Simulation summary

With r²SCAN, we obtain for CaMnIrO₄ (P2/m, #10) a DOS within ~0.4 eV of E_F of 0.155 states/eV per atom, a spin polarization near the Fermi level of 69.80 % and a maximum atom-resolved spin moment of 3.465 μ_B.
Calculations on the V_Ta (q = 0) defect (site 1 of 3) in Ta₅Mo (P4/mmm, #123) (24-atom cell) with HSE06 yield a DOS within ~0.4 eV of E_F of 0.945 states/eV per atom.
Calculations on Ti₄RhBi₂ (C2/c, #15) with r2SCAN+SOC (remark: doubtful: the average over energy may be far from the value at the Fermi level itself, and can even change the other way) yield a DOS within ~0.4 eV of E_F of 0.922 states/eV per atom.
With LDA, we obtain for NbTi₂Sn₂S₁₀ (C2/m, #12) a DOS within ~0.4 eV of E_F of 0.264 states/eV per atom.
Calculations on WPdSi (Pnma, #62) with PBEsol yield a DOS within ~0.4 eV of E_F of 0.604 states/eV per atom.
Calculations on a neutral Ag-on-In antisite in Mg9AgIn2 (P4/mmm) (48-atom cell) with r²SCAN yield a DOS within ~0.4 eV of E_F of 0.383 states/eV per atom.
Calculations on Ag₅PdAl₉ (R3, #146) with TM yield a DOS within ~0.4 eV of E_F of 0.276 states/eV per atom.
Calculations on the V_Zn (q = 0) defect (13-fold site) in BaLa₂Zn₃ (P4/mmm, #123) (24-atom cell) with r²SCAN yield a DOS within ~0.4 eV of E_F of 0.895 states/eV per atom.
Calculations on Hf4Al3 (P6/mmm) (under +3% of biaxial strain in the (0001) plane) with WC yield a DOS within ~0.4 eV of E_F of 0.511 states/eV per atom.
With MS-B86bl, we obtain for Hf₂TaSe₆ (R3̄, #148) a DOS within ~0.4 eV of E_F of 0.378 states/eV per atom.
With r²SCAN, we obtain for Rh₃Co₇ (P6̄m2, #187) a DOS within ~0.4 eV of E_F of 0.844 states/eV per atom, a spin polarization near the Fermi level of -52.20 % and a maximum atom-resolved spin moment of 2.035 μ_B.
Calculations on the V_Al (q = 0) defect (next to 3 Ag and 9 Al) in Ag₂Al₃ (R3̄m, #166) (35-atom cell) with r²SCAN yield a DOS within ~0.4 eV of E_F of 0.323 states/eV per atom.
Calculations on the Sb_Ge defect in Ti₅Ge₃ (P3̄1m, #162) (1 in 18) with PBEsol yield a DOS within ~0.4 eV of E_F of 0.762 states/eV per atom.
Calculations on the Cu_Ag (q = 0) defect in W₂Ag₂CuAl₃ (P4mm, #99) (32-atom cell) with r²SCAN yield a DOS within ~0.4 eV of E_F of 0.551 states/eV per atom.
Calculations on the Si_Al defect (next to 7 Ag and 5 Al) in Ag₅Al₇ (P2/m, #10) (1 in 14) with HSE06 yield a DOS within ~0.4 eV of E_F of 0.281 states/eV per atom.
With PBEsol, we obtain for Pd substituting for Rh (next to 12 Rh) in YRh7 (Fm-3m) (1 in 28) a DOS within ~0.4 eV of E_F of 1.028 states/eV per atom.